TiMoS₂Se₂ [P3m1]
functional: PBE+D3(BJ)
lattice constant a: 3.285 Å
lattice constant c: 12.18 Å
density: 5.335 g/cm³
mean distance to the nearest neighbour: 2.451 Å
shortest distance from S to its first shell of neighbours: 2.392 Å
longest distance from S to its first shell of neighbours: 2.417 Å

Sr2HfZrO6 [I4/m], +0.8% biaxial strain in the (001) plane
functional: PBEsol
strain normal to the (001) plane: -0.392 %

CaCuV₄O₁₂ [P1̄]
functional: PET-OMat-S (machine-learned potential)
remark: without LO-TO splitting
highest zone-center phonon frequency: 972 cm⁻¹

Ta₂O₅ (tantala) [Cmmm], -0.8% uniaxial strain along [001]
functional: PBE
lowest optical phonon at the zone centre (negative if imaginary): -44.54 cm⁻¹
mean electronic relative permittivity: 5.407
observed: unstrained Ta2O5 (phase not stated): electronic permittivity = 4.8

Ba₃Si₄ [P4₂/mnm], +1.5% biaxial strain in the (110) plane, other dimensions held
functional: PBEsol
computed band gap: 0.00 eV

alpha-LiAlO2 [R-3m]
functional: PBEsol+D3(BJ)
lowest optical phonon at the zone centre (negative if imaginary): 295.1 cm⁻¹

Li₆NAs [P6̄m2]
functional: PET-OMat-S (machine-learned potential)
formation energy: -0.44 eV per atom

TiNbAlC [P6₃mc]
functional: PBEsol
volume: 13.9 Å³ per atom